DFT results

According to GGA-PBEsol, a (001)-oriented film of nickel zinc oxide (Ni$_4$ZnO$_5$) (~7 Å thick ({110} of the parent cubic lattice), outermost Ni replaced by Co) has a mean distance to the nearest neighbour of 1.998 Å, a height between the outermost atoms of 5.725 Å and a distance from a replaced site to the nearest atom of the rest of the film of 2.005 Å. According to r²SCAN, the (101) face of intermetallic Sr$_5$AgZn$_4$ (P4/mmm) (11.2-Å-thick slab) has a surface energy of 0.73 J/m2. According to r²SCAN, the (001) surface of ScBi3S6 (P21/m) (11.0 Å film) (remark: doubtful: it includes the strain energy of another functional's geometry) has a surface energy of 0.26 J/m2. At the r²SCAN level, Rb$_3$TaSe$_2$Po$_2$ (Fmm2) shows a computed smallest direct gap of 1.748 eV. At the GGA-PBEsol level, the (10-10) surface of Ti3Ni3Ge2Si (P-62m) (5.3 Å film) shows a work function of 3.79 eV. According to r²SCAN, Y3RuAl3Sn2 (P31m) has a density of states within about 0.4 eV of the Fermi level of 0.314 states/eV per atom. According to optB88-vdW, a neutral vacancy on the Zn sublattice (next to 6 Al and 3 Mg) in intermetallic MgZnAl (P31m) (27 atoms/cell) has a density of states within about 0.4 eV of the Fermi level of 0.359 states/eV per atom. At the LDA (VWN) level, the (100) face of intermetallic LaBi$_3$ (I4/mmm) (4.7-Å-thick slab) (remark: doubtful: it includes the strain energy of another functional's geometry) shows a surface energy of 0.72 J/m2. According to DFT-LDA, Au on the Co site in tantalum cobalt nickel silicide (TaCoNiSi$_3$) (R3m) (1 out of 4) (remark: doubtful: the average over energy may be far from the value at the Fermi level itself, and can even change the other way) has a density of states within about 0.4 eV of the Fermi level of 0.367 states/eV per atom. At the HSE level, a neutral P interstitial in Ba2Pd6SiP (R-3m) (30-atom cell, from the pure elements) (remark: doubtful: it includes the strain energy of another functional's geometry) shows a defect formation energy of 0.40 eV. At the GGA-PBEsol level, the (010) face of Y$_6$GeTe$_3$Se$_2$ (C2/m) (6.2-Å-thick slab) shows a work function of 2.88 eV. At the GGA-PBEsol level, the (001) face of intermetallic CrIr$_4$ (I4/m) (3.8-Å-thick slab) shows a work function of 5.44 eV.